{"formula": "TiNbCo4", "sg": "R3m, rhombohedral", "xc": "PET-OMat-S (machine-learned potential)", "ΔE_f [eV per atom]": -0.23}
{"formula": "AgAl2AsSe2", "sg": "I-4m2, tetragonal", "xc": "PBEsol", "ΔE_f [eV per atom]": -0.50}
{"formula": "PdGe (palladium monogermanide)", "sg": "P6_3/mmc, hexagonal", "xc": "r2SCAN", "ΔE_f [eV per atom]": -0.33}
{"formula": "HfNbS4", "sg": "P-3m1", "xc": "HSE06", "remark": "doubtful: it includes the strain energy of another functional's geometry", "ΔE_f [eV per atom]": -1.38}